Calculated properties

quartz (SiO₂) in P3₂21, #154, silicon-site boron complexed with oxygen-site nitrogen, charge 0, spin 1, about C1 symmetry, nucleus: O with 2 Si at 1.59 to 1.62 Å, 2.63 Å from the atom with the most spin
functional: r²SCAN on HSE06 geometries
remark: the ground state is unsure; HSE06, which gave the structure, may spread the hole too far
quadrupole coupling eQVzz/h of ¹⁷O: -4.94 MHz
net spin on the atom (in its Voronoi cell): 0.034 electrons

monoclinic HfO₂, hafnium-site magnesium complexed with an oxygen vacancy, charge -1, spin 1/2, on the O site with 3 Hf at a mean 2.08 Å, about C1 symmetry, nucleus: O with 2 Hf at 1.99 to 2.01 Å and 1 Mg at 2.11 Å, 3.63 Å from the atom with the most spin
functional: r²SCAN on HSE06 geometries
quadrupole coupling eQVzz/h of ¹⁷O: 1.08 MHz
net spin on the atom (in its Voronoi cell): 0.031 electrons